LC-ωPBE-D3(BJ)/SMD//B3LYP-D4 run on HCl attack on a GeCl(OH)2-OGeH3 cluster representing GeO2 with Ge–O bond rupture in aqueous medium, associative mechanism, 3 additional explicit waters, preformed etchant complex at 1 mol/L (remark: this method missed its lab check; the change with temperature is unreliable) finished: lg(k/s⁻¹) per bond from Eyring theory at 80 °C and c(preassociated etchant) = 1 mol/L = 5.7
ωB97M-V/C-PCM//B3LYP-D4 run on Si–N bond cleavage in the silicon oxynitride cluster model Si(OSiH3)(NH2)2-NHSiH3 by F⁻ in aqueous solution, plus 3 explicit H2O, etchant conc. 1 M, proceeding associatively (remark: this method missed its lab check; the change with temperature is unreliable; ωB97M-V's Si-N barriers are far below those from measured etch rates) finished: log₁₀(k_TST/s⁻¹) per bond (80 °C, [etchant] = 1 M) = -0.5
r²SCAN-D4/SMD//B3LYP-D4 run on the aqueous cleavage of the Ga-As bond of GaCl2(H2O)-AsH2 (a cluster model of GaAs) by OH⁻, 3 further explicit waters, etchant at 1 mol/L, hydrolysis (remark: this method missed its lab check; the change with temperature is unreliable; the metal has fewer neighbors than in many solids, so may react far more easily than its film; the metal may hold too few waters; ωB97M-V's barriers on metals are below measured ones) finished: log₁₀(k_TST/s⁻¹) per bond (80 °C, [etchant] = 1 M) = -2.4
LC-ωPBE-D3(BJ)/SMD//B3LYP-D4 run on Ta–O bond scission in TaO(OH)2-OTaO(OH)2, a molecular model of Ta2O5, via acidic hydrolysis with H3O⁺ in water, hydrolytic pathway, 1 M etchant, 6 added explicit waters (remark: this method missed its lab check; the change with temperature is unreliable; the metal has fewer neighbors than in many solids, so may react far more easily than its film; the metal may hold too few waters; ωB97M-V's barriers on metals are below measured ones; forms with a further bridge, which can be much lower, were left out) finished: log₁₀(k_TST/s⁻¹) per bond (80 °C, [etchant] = 1 M) = -2.7, log₁₀(k_TST/s⁻¹) per bond (160 °C, [etchant] = 1 M) = -0.1
r²SCAN-D4/SMD//B3LYP-D4 run on HF2⁻-induced splitting of Sc(OH)2(H2O)-OSc(OH)2(H2O) (Sc2O3 model cluster) at its Sc–O bond under aqueous conditions, 1 M etchant, 3 more waters treated explicitly, bond from the metal to the incoming group forms first (remark: this method missed its lab check; the change with temperature is unreliable; the metal has fewer neighbors than in many solids, so may react far more easily than its film; the metal may hold too few waters; ωB97M-V's barriers on metals are below measured ones; forms with a further bridge, which can be much lower, were left out) finished: log₁₀(k_TST/s⁻¹) per bond (80 °C, [etchant] = 1 M) = 6.0
r²SCAN-D4/SMD//B3LYP-D4 run on rupture of the Si–N bond of Si(NH2)3-N(SiH3)2 (a molecular model of silicon nitride) by a water molecule aided by the H2PO4⁻ anion under aqueous conditions, plus 3 explicit H2O, etchant conc. 1 M, proceeding associatively (remark: this method missed its lab check; the change with temperature is unreliable; probably overstates the barrier, as another protonated group would leave first; a lower path may exist; ωB97M-V's Si-N barriers are far below those from measured etch rates) finished: log₁₀(k_TST/s⁻¹) per bond (80 °C, [etchant] = 1 M) = -5.2, log₁₀(k_TST/s⁻¹) per bond (160 °C, [etchant] = 1 M) = -1.6
r²SCAN-D4/SMD//B3LYP-D4 run on HF2⁻-induced splitting of SiH2F-GeH3 (SiGe model cluster) at its Si–Ge bond under aqueous conditions, plus 3 explicit H2O, etchant conc. 1 M, proceeding associatively (remark: this method missed its lab check; the change with temperature is unreliable; ωB97M-V's barriers for Ge and SiGe are far above those from measured etch rates) finished: log₁₀(k_TST/s⁻¹) per bond (80 °C, [etchant] = 1 M) = 4.9
r²SCAN-D4/SMD//B3LYP-D4 run on OH⁻-induced splitting of InCl2(H2O)-PH2 (InP model cluster) at its In–P bond under aqueous conditions, hydrolytic pathway, 1 M etchant, 3 added explicit waters (remark: this method missed its lab check; the change with temperature is unreliable; the metal has fewer neighbors than in many solids, so may react far more easily than its film; the metal may hold too few waters; ωB97M-V's barriers on metals are below measured ones) finished: log₁₀(k_TST/s⁻¹) per bond (80 °C, [etchant] = 1 M) = 0.5
r²SCAN-D4/SMD//B3LYP-D4 run on the aqueous oxidation of the Si-Si bond of Si(OH)3-SiH3 (a cluster model of silicon) by HO2⁻, no further explicit waters, etchant at 1 mol/L, multistep oxidation (remark: this method missed its lab check; the change with temperature is unreliable; with so few waters the separated reactants lie too high, so the etchant seems too reactive) finished: log₁₀(k_TST/s⁻¹) per bond (80 °C, [etchant] = 1 M) = 7.6
ωB97M-V/C-PCM//B3LYP-D4 run on Si–N bond-breaking reaction between OH⁻ and a cluster mimicking silicon nitride (Si(OH)3-NHSiH3) under aqueous conditions, plus 3 explicit H2O, etchant conc. 1 M, proceeding associatively (remark: this method missed its lab check; the change with temperature is unreliable; ωB97M-V's Si-N barriers are far below those from measured etch rates) finished: log₁₀(k_TST/s⁻¹) per bond (80 °C, [etchant] = 1 M) = 3.9
DLPNO-CCSD(T)/CBS//B3LYP-D4 plus ωB97M-V/SMD solvation run on the aqueous cleavage of the Si-C bond of SiF3-CH3 (a cluster model of a low-k organosilicate) by HF, 2 further explicit waters, etchant at 1 mol/L, associative path (remark: this method missed its lab check; the change with temperature is unreliable) finished: log₁₀(k_TST/s⁻¹) per bond (80 °C, [etchant] = 1 M) = -11.3
ωB97M-V/C-PCM//B3LYP-D4 run on aqueous cleavage of the Si-C bond of Si(CH2SiH3)(OH)2-CH2SiH3 (a cluster model of SiC or SiCO) by water (helped by H2PO4⁻), 3 additional explicit water molecules, 1 M etchant, dissociative pathway (remark: this method missed its lab check; the change with temperature is unreliable) finished: log₁₀(k_TST/s⁻¹) per bond (80 °C, [etchant] = 1 M) = -12.3, log₁₀(k_TST/s⁻¹) per bond (160 °C, [etchant] = 1 M) = -9.6
ωB97M-V/C-PCM//B3LYP-D4 run on Sn–O bond scission in Sn(OH)3-OSn(OH)3, a molecular model of SnO2, via acidic hydrolysis with H3O⁺ in water, hydrolytic pathway, 1 M etchant, 3 added explicit waters (remark: this method missed its lab check; the change with temperature is unreliable; the metal has fewer neighbors than in many solids, so may react far more easily than its film; the metal may hold too few waters; ωB97M-V's barriers on metals are below measured ones; forms with a further bridge, which can be much lower, were left out) finished: log₁₀(k_TST/s⁻¹) per bond (80 °C, [etchant] = 1 M) = 4.7, log₁₀(k_TST/s⁻¹) per bond (160 °C, [etchant] = 1 M) = 6.1
PBE0-D3(BJ)/SMD//B3LYP-D4 run on aqueous oxidation of the Si-H bond of Si(OSiH3)(SiH3)(OH)-H (a cluster model of silicon with oxygen) by HO2⁻, stepwise oxidation mechanism, 3 additional explicit waters, etchant concentration 1 mol/L (remark: this method missed its lab check; the change with temperature is unreliable) finished: log₁₀(k_TST/s⁻¹) per bond (80 °C, [etchant] = 1 M) = 5.8
ωB97M-V/C-PCM//B3LYP-D4 run on oxidation of the Si–H bond in Si(OH)2F-H by peracetic acid in aqueous solution, stepwise oxidation mechanism, 3 additional explicit waters, etchant concentration 1 mol/L (remark: this method missed its lab check; the change with temperature is unreliable; probably too high, as this functional overestimates saddles with a long O-O bond) finished: log₁₀(k_TST/s⁻¹) per bond (80 °C, [etchant] = 1 M) = -4.1
ωB97M-V/C-PCM//B3LYP-D4 run on the aqueous cleavage of the B-O bond of B(OH)2-OSi(OH)3 (a cluster model of borosilicate glass) by NH2OH (by its O), 3 further explicit waters, etchant at 1 mol/L, associative path (remark: this method missed its lab check; the change with temperature is unreliable) finished: log₁₀(k_TST/s⁻¹) per bond (80 °C, [etchant] = 1 M) = 2.1
DLPNO-CCSD(T)/CBS//B3LYP-D4 plus ωB97M-V/SMD solvation run on HF-mediated splitting of the Al–O bond in the Al(OH)2(H2O)-OSi(OH)3 cluster model of aluminum silicate in aqueous media, 1 M etchant, 3 more waters treated explicitly, bond from the metal to the incoming group forms first (remark: this method missed its lab check; the change with temperature is unreliable; the metal has fewer neighbors than in many solids, so may react far more easily than its film; the metal may hold too few waters; ωB97M-V's barriers on metals are below measured ones; forms with a further bridge, which can be much lower, were left out) finished: log₁₀(k_TST/s⁻¹) per bond (80 °C, [etchant] = 1 M) = 5.9
ωB97M-V/C-PCM//B3LYP-D4 run on the aqueous cleavage of the Zr-O bond of Zr(OH)3-OZr(OH)3 (a cluster model of ZrO2) by HF2⁻ with NH4⁺, 3 further explicit waters, etchant at 1 mol/L, its parts already together, a path on which the metal first binds the new group (remark: this method missed its lab check; the change with temperature is unreliable; rough, as its top isn't a saddle; the metal has fewer neighbors than in many solids, so may react far more easily than its film; the metal may hold too few waters; ωB97M-V's barriers on metals are below measured ones; forms with a further bridge, which can be much lower, were left out) finished: lg(k/s⁻¹) per bond from Eyring theory at 80 °C and c(preassociated etchant) = 1 mol/L = 2.4
r²SCAN-D4/SMD//B3LYP-D4 run on the aqueous cleavage of the B-O bond of [B(OH)F2-OSiH3]⁻ (a cluster model of borosilicate glass) by acid hydrolysis with H3O⁺, 3 further explicit waters, etchant at 1 mol/L, dissociative path (remark: this method missed its lab check; the change with temperature is unreliable; rough, as its top isn't a saddle) finished: log₁₀(k_TST/s⁻¹) per bond (80 °C, [etchant] = 1 M) = 4.0, log₁₀(k_TST/s⁻¹) per bond (160 °C, [etchant] = 1 M) = 4.1
ωB97M-V/C-PCM//B3LYP-D4 run on the aqueous oxidation of the In-N bond of In(OH)2(H2O)-NH2 (a cluster model of InN) by Br2, 3 further explicit waters, etchant at 1 mol/L, multistep oxidation (remark: this method missed its lab check; the change with temperature is unreliable; rough, as its top isn't a saddle; the metal has fewer neighbors than in many solids, so may react far more easily than its film; the metal may hold too few waters; ωB97M-V's barriers on metals are below measured ones) finished: log₁₀(k_TST/s⁻¹) per bond (80 °C, [etchant] = 1 M) = 3.5
ωB97M-V/C-PCM//B3LYP-D4 run on aqueous TaO(OH)2-OTaO(OH)2 + HF + H3O⁺ reaction (Ta–O cleavage, Ta2O5 cluster model), with 3 extra waters treated explicitly, 1 mol L⁻¹ preassembled etchant, metal first coordinates the incoming group (remark: this method missed its lab check; the change with temperature is unreliable; the metal has fewer neighbors than in many solids, so may react far more easily than its film; the metal may hold too few waters; ωB97M-V's barriers on metals are below measured ones; forms with a further bridge, which can be much lower, were left out) finished: lg(k/s⁻¹) per bond from Eyring theory at 80 °C and c(preassociated etchant) = 1 mol/L = -0.5
ωB97M-V/C-PCM//B3LYP-D4 run on Si–N bond-breaking reaction between HF2⁻ and a cluster mimicking silicon nitride (Si(NH2)3-NHSiF3) under aqueous conditions, plus 3 explicit H2O, etchant conc. 1 M, proceeding associatively (remark: this method missed its lab check; the change with temperature is unreliable; probably overstates the barrier, as another protonated group would leave first; ωB97M-V's Si-N barriers are far below those from measured etch rates) finished: log₁₀(k_TST/s⁻¹) per bond (80 °C, [etchant] = 1 M) = 0.8
ωB97M-V/C-PCM//B3LYP-D4 run on aqueous-phase H2O2 oxidation of the Si-Si bond in a SiH2(OH)-Si(SiH3)2GeH3 cluster representing SiGe, stepwise oxidation mechanism, 3 additional explicit waters, etchant concentration 1 mol/L (remark: this method missed its lab check; the change with temperature is unreliable) finished: log₁₀(k_TST/s⁻¹) per bond (80 °C, [etchant] = 1 M) = -1.6
PBE0-D3(BJ)/SMD//B3LYP-D4 run on H3PO4-induced rupture of the Zn–O bond of Zn(OH)(H2O)2–OGa(OH)2(H2O) in aqueous medium (cluster representing an oxide of In, Ga, Zn or Sn, like IGZO or ITO), 1 M etchant, 3 more waters treated explicitly, bond from the metal to the incoming group forms first (remark: this method missed its lab check; the change with temperature is unreliable; the metal has fewer neighbors than in many solids, so may react far more easily than its film; the metal may hold too few waters; ωB97M-V's barriers on metals are below measured ones; forms with a further bridge, which can be much lower, were left out) finished: log₁₀(k_TST/s⁻¹) per bond (80 °C, [etchant] = 1 M) = 11.2, log₁₀(k_TST/s⁻¹) per bond (160 °C, [etchant] = 1 M) = 11.6